According to r2SCAN+rVV10, one Ar atom in amorphous SiO2 (densified) (bottleneck of one cell, ring = 7 Si + 7 O, d(bottleneck center–nearest atom) = 1.83 Å in the unperturbed host, guest–host d_min = 2.43 Å for Ar···O) (remark: not checked against measurements; the glass is a bond-switching model) has a permeation activation energy EP (maximum along the most favorable pathway through the glass, measured from the free gas) of 3.03 eV, an overall diffusion barrier along the optimal minimum-energy path (MEP) through the glass, referenced to the lowest-energy site of 2.77 eV and a change in the permeation barrier due to zero-point motion of 0.04 eV.